{"formula": "hydroxylated monoclinic ZrO2(-111) with 4.5 bridging OH nm⁻²", "case": "reaction O-[C4H12NSi]* + HfCl4 → O-HfCl3* + [C4H12NSi]Cl* at a full inhibitor layer of bis(dimethylamino)dimethylsilane (bound by SiMe2(NMe2)2 + H* → SiC4H12N* + C2H7N; 2.3 per nm²), less one molecule per cell,, 1.33 nm² periodic slab, gas held at 10 Pa", "xc": "transition-state theory on HSE06-D3(BJ)//r2SCAN+rVV10", "remark": "not checked against measurements; the product can fall back, so it assumes a further step that takes 1 s; with estimated vibrations", "log10 of the net rate per site in s⁻¹, ignoring competing reactions (150 °C)": -17.6, "log10 of the net rate per site in s⁻¹, ignoring competing reactions (250 °C)": -14.0, "log10 of the net rate per site in s⁻¹, ignoring competing reactions (350 °C)": -11.7}
{"formula": "InGaZnO4 (amorphous, quench rate = 270 K/ps)", "case": "In atom (neighbours O at 2.08, 2.15, 2.18 and 2.38 Å; nearest metal Ga at 2.99 Å; 1.13 Å from the defect) with the most spin in its sphere at an O vacancy (charge +1; the missing O was bonded to 2 In and 1 Ga; nearest metals In at 1.1 Å, In at 2.4 Å, Ga at 2.9 Å, Ga at 3.3 Å and Zn at 3.7 Å)", "xc": "HSE06 on r2SCAN geometries", "remark": "a learned potential made the glass; the structure isn't a minimum in HSE06; this form is never the stable one in HSE06", "net s spin on the atom (in its PAW sphere) [electrons]": 0.118, "net p spin on the atom (in its PAW sphere) [electrons]": 0.055, "net d spin on the atom (in its PAW sphere) [electrons]": 0.008}
{"formula": "O vacancy in a TiN(111)/orthorhombic Hf0.5Zr0.5O2/TiN(111) stack with 5.6 extra O atoms per nm²", "case": "interface #1, 1.5 Å from the electrode's outermost atomic layer, first shell of 2 Hf and 3 Ti, 6.3×10¹³/cm²", "xc": "HSE06", "remark": "one site in one model; the defect moves or rebonds away from this site; run without spin; not checked against measurements", "formation energy at the electrode's Fermi level (against O2 molecules) [eV]": 4.90, "scavenging energy to move this site's O into the electrode (negative if favourable) (between the electrode's inner atoms) [eV]": 5.99, "scavenging energy to move this site's O into the electrode (negative if favourable) (in a vacancy of N that the electrode already has) [eV]": 0.46, "energy to move this site's O to the nearer interface (negative if favourable) [eV]": 0.51}
{"formula": "gas-phase reaction [AlMe2(NMe2)]2 → 2 AlMe2(NMe2)", "xc": "ωB97M(2)//PBE0-D3(BJ)", "remark": "not checked against measurements", "dissociation enthalpy at 298 K [kJ/mol]": 228.4}